- reaction RhCl(PF3)2(g) + 1/4 CH3OH(g) + 1/8 O2(g) → Rh(s) + 2 PF3(g) + 1/4 CO2(g) + HCl(g): ωB97M(2) with measured sublimation enthalpies (remark: the same calculation in ωB97M-V missed its lab check) reaction enthalpy ΔH at T = 298 K -0.70 eV